DFT results

We ran DFT (PBE) on the ScInGa2O6(10-10) surface (P-3m1, trigonal) (11.5 Å thick layer) and found that its E_vac − E_VBM is 6.5 eV.
When a neutral sodium monovacancy (V(Na)) (14-fold site) in NaPt3B (P6/mmm, hexagonal) (30-atom supercell) is calculated with r2SCAN meta-GGA, the electronic DOS in a window of about ±0.4 eV centered on the Fermi energy is 0.281 states/eV per atom.
When gold on the copper site (Au(Cu)) (5-fold site) in SrCu2Sb2 (P4/nmm, tetragonal) (x_Au = 25%) is calculated with DFT (PBE), the cell parameter a is 4.585 Å, the unit cell dimension c is 11.32 Å, the average distance from the impurity site to the 5 nearest atoms is 2.869 Å and the per-atom volume change ΔV/V_0 is 4.117 %.
We ran PET-OMAD-S (machine-learned potential) on Al3GaN2P2 (P3m1, trigonal) and found that its mean atomic volume is 15 Å³ per atom.
We ran RPBE on the (110) surface of L10 AuCu (P4/mmm) (12.1 Å film) (remark: doubtful) and found that its electronic DOS in a window of about ±0.2 eV centered on the Fermi energy is 0.241 states/eV per atom.
When the (001) surface of simple cubic Ge (Pm-3m) (16.3 Å film) is calculated with MACE-MPA-0 (machine-learned potential), the E_surf is 0.4 J/m2. In experiments on Ge (Fd-3m), the surface energy is 1.06 J/m² ({111} implied).
When TaW2MoSe8 (Pmm2, orthorhombic) is calculated with GFN1-xTB (tight binding), the electronic DOS in a window of about ±0.4 eV centered on the Fermi energy is 0.288 states/eV per atom.
When RhPtO4 (Pmmm) is calculated with DFT (PBE), the mean atomic volume is 11 Å³ per atom.
We ran DFT-LDA on the LaNbO4(001) surface (I41/a, tetragonal) (8.8 Å thick layer) and found that its electron affinity χ is 3.4 eV.
We ran SevenNet-0 (machine-learned potential) on Mg3ZnCd2S3Se3 (P31m, trigonal) and found that its mean atomic volume is 25 Å³ per atom.
We ran DFT (PBE) on phosphorus on the carbon site (P(C)) (site 6 of 6) in HfSiC2 (P3m1, trigonal) (x_P = 5.56%) and found that its cell parameter a is 3.348 Å, its unit cell dimension c is 16.96 Å, its average distance from the impurity site to the 4 nearest atoms is 2.373 Å and its per-atom volume change ΔV/V_0 is 3.023 %.
We ran PBE+U on the (010) surface of TiGeO4 (Cmmm) (6.4 Å film) (remark: doubtful: it includes the strain energy of another functional's geometry) and found that its E_surf is 0.7 J/m2.